Simulation summary

Crystal; Space group; Case; Theory; Remark; Result
Fe₅Ge₃; P6₃/mcm; Al(Ge), substituted fraction x = 1/12; HSEsol; doubtful: the cell isn't fully relaxed; "electronic DOS in a window of about ±0.4 eV centered on the Fermi energy 0.299 states/eV per atom; near-EF spin polarization -18.58 %; total spin moment ms of the cell 52.81 Bohr magnetons; largest single-site spin moment (m_max) 3.159 Bohr magnetons"
BaMg₂Si₂Sr; P4mm; Sr(Mg)×, 24 atoms per supercell; optPBE-vdW; -; electronic DOS in a window of about ±0.4 eV centered on the Fermi energy 0.171 states/eV per atom
rock-salt LaSb; Fm-3m; V(Sb)×, 32 atoms per supercell; DFT (r2SCAN); -; electronic DOS in a window of about ±0.4 eV centered on the Fermi energy 0.298 states/eV per atom
La4GeBiTe2; P2/m; Hf substituting for La (next to 1 Bi, 2 Ge and 3 Te), 1 in 16; DFT (r2SCAN); -; electronic DOS in a window of about ±0.4 eV centered on the Fermi energy 0.373 states/eV per atom